Simulation summary

When the (100) face of AgAl in C2/m, #12 (d_slab = 8.2 Å) is calculated with HSE06 hybrid DFT (remark: doubtful), the mean density of states in a window of roughly ±0.2 eV centred on E_F is 0.263 states/eV per atom.

When a 2D slab of 1T''-vanadium ditelluride (1 layer thick) is calculated with rMS-RPBEl, the mean density of states in a window of roughly ±0.2 eV centred on E_F is 0.408 states/eV per atom, the degree of spin polarisation around E_F is 59.75 % and the maximum spin magnetic moment on a single atom is 1.565 μ_B.

When the (010) face of Y6BSe3S2 in C2/m, #12 (d_slab = 17.6 Å) is calculated with r2SCAN meta-GGA, the mean density of states in a window of roughly ±0.2 eV centred on E_F is 0.397 states/eV per atom.

When the (010) face of iron monoaluminide in Imma, #74 (d_slab = 8.0 Å) is calculated with DFT (PBEsol), the mean density of states in a window of roughly ±0.2 eV centred on E_F is 0.831 states/eV per atom, the degree of spin polarisation around E_F is -37.25 % and the maximum spin magnetic moment on a single atom is 2.149 μ_B.

When the (100) face of BaZn2Si2 in I4/mmm, #139 (d_slab = 6.7 Å) is calculated with r2SCAN meta-GGA, the mean density of states in a window of roughly ±0.2 eV centred on E_F is 0.310 states/eV per atom.

When a film, in (10-10) orientation, of CrPdP (thickness: approx. 11 Å) is calculated with v2-sregTM, the mean density of states in a window of roughly ±0.2 eV centred on E_F is 0.336 states/eV per atom, the degree of spin polarisation around E_F is 58.39 % and the maximum spin magnetic moment on a single atom is 3.435 μ_B.

When Ir2Sn3 in C2/c, #15 is calculated with r²SCAN+SOC, the mean density of states in a window of roughly ±0.2 eV centred on E_F is 0.339 states/eV per atom.

We ran r²SCAN+D3(BJ)-ATM on La2InGe in Amm2 and found that its mean density of states in a window of roughly ±0.2 eV centred on E_F is 0.937 states/eV per atom and its mean magnitude of the group velocity on the Fermi surface is 2.385 10⁵ m/s.

When the (100) face of RuRh2Pt in I4/mmm, #139 (d_slab = 9.5 Å) is calculated with OFR2, the mean density of states in a window of roughly ±0.2 eV centred on E_F is 1.360 states/eV per atom.

When the (11-20) face of CaMgAu4In2 in R-3m, #166 (d_slab = 7.1 Å) is calculated with HSE06 hybrid DFT, the mean density of states in a window of roughly ±0.2 eV centred on E_F is 0.341 states/eV per atom.

We ran DFT (PBEsol) on the (100) face of HfCuSi2 in P4/nmm, #129 (d_slab = 3.7 Å) and found that its mean density of states in a window of roughly ±0.2 eV centred on E_F is 0.352 states/eV per atom.

When the (110) face of Hf3Mn2Pd in P4/mmm, #123 (d_slab = 4.5 Å) is calculated with DFT (PBEsol), the mean density of states in a window of roughly ±0.2 eV centred on E_F is 1.016 states/eV per atom, the degree of spin polarisation around E_F is -35.33 % and the maximum spin magnetic moment on a single atom is 1.915 μ_B.

We ran r2SCAN meta-GGA on the (001) face of Ag2PO4 in Fddd, #70 (d_slab = 8.9 Å) and found that its mean density of states in a window of roughly ±0.2 eV centred on E_F is 0.448 states/eV per atom.

When the (110) face of Y5CuIn4 in P4/mmm, #123 (d_slab = 4.9 Å) is calculated with vdW-DF2, the mean density of states in a window of roughly ±0.2 eV centred on E_F is 1.021 states/eV per atom.

When the (110) surface of VAu8 in I4/mmm (18.5 Å film) is calculated with DFT (PBEsol) (remark: not the ground state), the mean density of states in a window of roughly ±0.2 eV centred on E_F is 0.753 states/eV per atom, the degree of spin polarisation around E_F is 44.01 % and the maximum spin magnetic moment on a single atom is 2.361 μ_B.

We ran r2SCAN meta-GGA on the (110) surface of Mg2NbPd3 in P4/mmm (6.2 Å film) and found that its mean density of states in a window of roughly ±0.2 eV centred on E_F is 0.537 states/eV per atom.